DFT results

interstitial H near the interface of nitrided SiO2 on the polar faces of 4H-SiC, 1.5 Å into the amorphous SiO2 from interface 1, the Si face, (0001), of 4H-SiC against nitrided SiO2, bonded to 1 C at charge +2, bonded to 1 C at charge -1
functional: HISS
remark: one site in one model; includes a wider rearrangement of the stack; the same calculation in HSE06 missed its lab check
E(0/-1) − EV in terms of the 4H-SiC valence band edge: 3.27 eV